Crystal  Symmetry  System  Theory  Result
SnZn2GeN4  Pmn2_1, orthorhombic  S-on-N substitution (SN) (site 1 of 3), site fraction 1/16  mBEEF  computed widest gap near the Fermi level 0.762 eV; computed gap between filled and empty levels 0.000 eV
LaRhAsO  P4/nmm  neutral Rh vacancy, 32-atom cell  DFT-PBEsol  density of states within about 0.4 eV of the Fermi level 0.381 states/eV per atom
ReMoTaS6  Cm, monoclinic  -  rev-vdW-DF2  formation energy -1.01 eV/atom
CaCo2Si2  I4/mmm  (100) surface, 11.5 Å film  DFT-PBEsol  surface energy 2.03 J/m2